Computed values

| compound | symmetry | system | functional | remark | result |
|---|---|---|---|---|---|
| GaAl2C | P6_3/mmc | (10-10) slab, 10.6 Å film | DFT-HSE06 | - | density of states N(E) averaged over approximately EF ± 0.2 eV 0.132 states/eV per atom |
| Sc4AsTe3 | I4/mmm | (100) slab, 5.7 Å film | DFT-PBEsol | - | density of states N(E) averaged over approximately EF ± 0.2 eV 0.689 states/eV per atom |
| BaCu2In | R-3m | - | DFT-r2SCAN | - | density of states N(E) averaged over approximately EF ± 0.2 eV 0.537 states/eV per atom; mean magnitude of the group velocity on the Fermi surface 5.543 10⁵ m/s |
| SrY4Se5 | C2/m | - | rVV10 | - | density of states N(E) averaged over approximately EF ± 0.2 eV 0.426 states/eV per atom |
| cobalt monoboride | I4_1/amd | (110) slab, 4.1 Å film | DFT-PBEsol | - | density of states N(E) averaged over approximately EF ± 0.2 eV 0.645 states/eV per atom |
| MoRhP | Pnma | (010) slab, 7.8 Å film | DFT-r2SCAN | - | density of states N(E) averaged over approximately EF ± 0.2 eV 0.917 states/eV per atom |
| Sc3Zr | P4/mmm | (110) slab, 9.0 Å film | DFT-HSE06 | - | density of states N(E) averaged over approximately EF ± 0.2 eV 1.236 states/eV per atom |
| MnNi3 | P6_3/mmc | (0001) slab, 8.1 Å film | r2SCAN+rVV10 | - | density of states N(E) averaged over approximately EF ± 0.2 eV 0.662 states/eV per atom; spin polarization around the Fermi energy -48.74 %; maximum local spin moment 3.900 Bohr magnetons |
| Sc2Ti2Sn2N | I4/mmm | (001) surface, 14.7 Å film | r2SCAN+rVV10 | - | density of states N(E) averaged over approximately EF ± 0.2 eV 0.710 states/eV per atom |
| La2Au4Ag3 | - | (001)-oriented slab, about 7 Å thick (on the ordered crystal's own axes), with Zn for the outermost Au | vdW-DF3-opt1 | - | density of states N(E) averaged over approximately EF ± 0.2 eV 0.841 states/eV per atom |
| Au3Cu7 | C2/m | (100) surface, 19.9 Å film | DFT-HSE06 | - | density of states N(E) averaged over approximately EF ± 0.2 eV 0.199 states/eV per atom |
| Hf3Ir2RhAl3 | P-62m | (10-10) surface, 12.4 Å film | r2SCAN+rVV10 | - | density of states N(E) averaged over approximately EF ± 0.2 eV 0.592 states/eV per atom |
| IrPt3 | P4/nmm | - | DFT-r2SCAN | - | density of states N(E) averaged over approximately EF ± 0.2 eV 1.386 states/eV per atom |
| LaIrSn3 | I4mm | (100) slab, 7.1 Å film | r2SCAN+SOC | - | density of states N(E) averaged over approximately EF ± 0.2 eV 0.470 states/eV per atom |
| SrAg4Ge2 | Cmmm | (100) surface, 11.0 Å film | DFT-HSE06 | doubtful | density of states N(E) averaged over approximately EF ± 0.2 eV 0.303 states/eV per atom |
| CaNi3Sb2 | C2/m | (100) surface, 21.3 Å film | TASK | - | density of states N(E) averaged over approximately EF ± 0.2 eV 0.624 states/eV per atom |